Simulation summary

According to TASK, BBe₂N₄P [#82] has a calculated excess of the least direct gap over the band gap in TASK of 0.00 eV.
According to r2SCAN+rVV10, Ga₆Mg₄Se₁₃ [#217] has a volume of 29 Å³ per atom.
According to r²SCAN, the Mg₂STe(101) surface [#122] has a surface energy of 0.6 J/m².
At the r2SCAN+rVV10 level, the (001) surface of Ba2MoO4 [I4/mmm] shows a work function of 1.6 eV.
According to r²SCAN, Ba₃PtS₄Se₂Zr [#14] has a bulk modulus of 42 GPa.
According to r2SCAN+rVV10, Cd₂Cu₂In₃LiSe₈ [#25] has a net moment of 0.0 μB per atom.
At the r2SCAN+rVV10 level, Al₂Hg₃Mg₈S₂Se₁₂ [#115] shows a shear modulus of 16 GPa and a Young's modulus of 43 GPa.
According to r2SCAN+D4, PtAu2 [P-3m1] has an energy of formation of 0.0 eV per atom.
According to HSE06, Cd₂Cl₆Ru [#12] has a calculated least direct gap of 3.28 eV.
According to r²SCAN, C₂GaMoSc₂ [#194] has a density of 5.50 g/cm³, an energy above competing phases of 43 meV/atom, a cohesive energy of 5.86 eV/atom and a states at Fermi level of 0.31 per eV per atom.
At the r²SCAN level, Co₃NPt [#221] shows a density of 11.76 g/cm³, an energy above competing phases of 58 meV/atom, a cohesive energy of 4.97 eV/atom and a states at Fermi level of 0.86 per eV per atom.
At the r2SCAN+rVV10 level, the N₄Si₂W(11-20) surface [#160] shows a surface energy of 3.6 J/m².
At the r²SCAN level, Cd₄SSe₃ [#215] shows a density of 5.34 g/cm³, an energy above competing phases of 5 meV/atom and a cohesive energy of 2.62 eV/atom.
According to HSE06, AgCsTe [#198] has a calculated least direct gap of 2.06 eV and a calculated band gap with spin-orbit coupling of 1.77 eV.
At the HSE06, as a correction to r2SCAN+rVV10 level, the BrCl₂In(001) surface [#12] shows an ionisation energy by HSE06 of 8.34 eV and an electron affinity by HSE06 at the most stable face of 4.14 eV.
According to r²SCAN, Ru₆SnTa₅ [#10] has an energy of formation of -0.4 eV per atom.
At the HSE06 level, monoclinic lithium metazirconate shows a volume of 10 Å³ per atom.
At the r²SCAN level, the LaSn(010) surface [#63] shows a work function of 2.4 eV.
At the r²SCAN level, Hf₃₁O₆₄Ru [#8] shows a density of 10.38 g/cm³, an energy above competing phases of 58 meV/atom and a cohesive energy of 7.68 eV/atom.
At the GGA-PBEsol level, Al₃ScTi₂ [#65] shows a net moment of 0.0 μB per atom.
According to r²SCAN, Zn3Si2P2Se4 [I-42d] has a net moment of 0.0 μB per atom.
According to HSE06, BaCd3Al2Si2O10F2 [C2] has a calculated band gap of 4.5 eV.
According to HSE06, O₄PoTe [#62] has a calculated least direct gap of 3.94 eV.
At the r²SCAN level, FLiN₃Sr₂Ta [#61] shows a shear modulus of 49 GPa and a Young's modulus of 124 GPa.
At the r²SCAN level, the Ga₇Hf₁₀(10-11) surface [#162] shows a work function of 3.8 eV.
At the GGA-PBEsol level, RbSnCl3 [Pnma] shows a volume of 32 Å³ per atom.
According to r2SCANh, Na6WN4 [P63mc] has an energy of formation of -0.4 eV per atom.
At the RPBE level, the (10-12) surface of Ca2PtCuAs2 [P-6m2] shows an adsorption energy of C by RPBE of 3.06 eV.
At the r²SCAN level, the AlHf₂N MAX phase(0001) surface shows an adsorption energy of whole H2O in r2SCAN of -0.80 eV.
At the r²SCAN level, Cd₄MgO₅ [#12] shows a bulk modulus of 148 GPa.
According to r²SCAN, N₁₀OZr₁₀ [#156] has a mean surface energy of the equilibrium shape of 0.48 J/m², a share of the equilibrium shape on its main form of face of 83 %, a flatness of the equilibrium shape of 9.19, an elongation of the equilibrium shape of 1 and a sphericity of the equilibrium shape of 0.45.
According to r²SCAN, Ba₃Ge₂Si₂Te [#8] has an electronic permittivity by r2SCAN of 8.98.